1. manganese diboride [P6/mmm, No. 191]: DFT-PBEsol (remark: not the ground state) average DOS within approximately ±0.2 eV of the Fermi level 0.318 states/eV per atom, average electron speed at the Fermi level 4.913 10⁵ m/s, electron spin polarization in an energy window around E<sub>F</sub> -2.62 %, VRH shear modulus G 185.3 GPa, modulus of elasticity (Hill average) 456.3 GPa, stiffness matrix element C11 641.3 GPa
2. LuNiGa5 [P4/mmm], +4.5% biaxial strain in the (001) plane: MS-B86bl average DOS within approximately ±0.2 eV of the Fermi level 0.387 states/eV per atom
3. Ba<sub>2</sub>IrRhSb<sub>2</sub>F<sub>2</sub> [P-4m2, No. 115]: WC average DOS within approximately ±0.2 eV of the Fermi level 0.554 states/eV per atom
4. NbPt<sub>2</sub>Se<sub>5</sub>Te [P3m1, No. 156]: rVV10 average DOS within approximately ±0.2 eV of the Fermi level 0.381 states/eV per atom
5. LuNi2 [Fd-3m], on the lattice of ScNi2: LAK average DOS within approximately ±0.2 eV of the Fermi level 0.539 states/eV per atom, largest single-site spin moment (m<sub>max</sub>) 0.001 μ_B
6. Au<sub>5</sub>Zn<sub>3</sub> [P4/mmm, No. 123]: DFT (r2SCAN) average DOS within approximately ±0.2 eV of the Fermi level 0.227 states/eV per atom
7. Nb<sub>3</sub>CrC<sub>3</sub> [R3m, No. 160], -0.75% biaxial strain parallel to (0001): DFT-PBEsol average DOS within approximately ±0.2 eV of the Fermi level 0.286 states/eV per atom, ΔE vs. the undeformed cell 2.441 meV/atom, mean biaxial stress (tension positive) -4.527 GPa
8. Ru<sub>2</sub>AlB<sub>2</sub> [Cmmm, No. 65], keeping the Fe<sub>2</sub>AlB<sub>2</sub> lattice: DFT (r2SCAN) average DOS within approximately ±0.2 eV of the Fermi level 0.486 states/eV per atom
9. Ru<sub>7</sub>Ir [I4/mmm, No. 139]: MS0 average DOS within approximately ±0.2 eV of the Fermi level 0.941 states/eV per atom
10. Ce<sub>2</sub>CuRuSi<sub>2</sub> [P-4m2, No. 115], -0.75% biaxial strain parallel to (001): DFT (r2SCAN) average DOS within approximately ±0.2 eV of the Fermi level 1.310 states/eV per atom, electron spin polarization in an energy window around E<sub>F</sub> 49.66 %, largest single-site spin moment (m<sub>max</sub>) 0.947 μ_B
11. PbHgSe2 [Amm2]: rev-vdW-DF2 average DOS within approximately ±0.2 eV of the Fermi level 0.342 states/eV per atom, average electron speed at the Fermi level 3.837 10⁵ m/s
12. TaMoNiAl [F-43m], -0.75% uniaxial strain along [001]: DFT (r2SCAN) average DOS within approximately ±0.2 eV of the Fermi level 0.345 states/eV per atom, average electron speed at the Fermi level 2.229 10⁵ m/s, ΔE vs. the undeformed cell 0.622 meV/atom, tension-positive uniaxial stress -1.702 GPa
13. Ga<sub>2</sub>B<sub>2</sub>N<sub>3</sub>P [P3m1, No. 156]: hybrid DFT (HSE06) average DOS within approximately ±0.2 eV of the Fermi level 0.117 states/eV per atom
14. Ru<sub>2</sub>B<sub>3</sub> [P6<sub>3</sub>/mmc, No. 194]: DFT (LDA) average DOS within approximately ±0.2 eV of the Fermi level 0.209 states/eV per atom
15. CuInSn<sub>6</sub> [R-3, No. 148], uniaxial strain ∥ [1-100]: -3.6%: optB88-vdW (remark: doubtful) average DOS within approximately ±0.2 eV of the Fermi level 0.442 states/eV per atom, ΔE vs. the undeformed cell 0.249 meV/atom
16. Ir3Co4 [Immm], at 6 GPa: BEEF-vdW average DOS within approximately ±0.2 eV of the Fermi level 1.352 states/eV per atom, electron spin polarization in an energy window around E<sub>F</sub> -11.34 %, largest single-site spin moment (m<sub>max</sub>) 1.388 μ_B